Computed values

- MnCrSnO6 (P42nm): r²SCAN+U energy separation to the next valence band of the same spin 0.00 eV
- monoclinic PbCm2Si2S8 (Cc): r²SCAN Bader partial charge averaged over Pb sites 1.18 e, average Bader charge of Cm 1.93 e, Bader partial charge averaged over Si sites 2.71 e, Bader partial charge averaged over S sites -1.31 e
- hexagonal CaAg3Zn2 (P6_3/mmc): r²SCAN average volume per atom 19.1 Å³ per atom
- orthorhombic CaPd2Al3 (Cmcm): r²SCAN real permittivity ε′ at 633 nm -2.7, imaginary permittivity ε″ at 633 nm 14